DFT results

When MgLiKTe$_2$ (space group I$\bar{4}$m2, #119) is calculated with r²SCAN+rVV10, the volume is 30.4 Å³/atom. When AlScMgS$_4$ (space group Pnma, #62) (spin-paired calculation) is calculated with r²SCAN+rVV10, the volume is 20.4 Å³/atom.